First-principles data

According to r²SCAN, grain-boundary diffusion of P in the fcc Rh Σ5 (001) twist boundary (remark: this method missed its lab check) has an energy of the substitutional P above the most stable state of P there of 0.02 eV, an energy of the pair of substitutional P and a vacancy on Rh sites above the most stable state of P there of 0.78 eV and an energy of the P interstitial or interstitialcy above the most stable state of P there of 0.00 eV.